{"compound": "Ti2PdNiSi4", "space_group": "Pm", "system": "-3.6% axial strain along [010] at fixed cross-section", "method": "r2SCAN", "density of states within about 0.2 eV of the Fermi level [states/eV per atom]": 0.355, "energy relative to the unstrained cell [meV/atom]": 17.30, "uniaxial stress, positive in tension [GPa]": -11.68}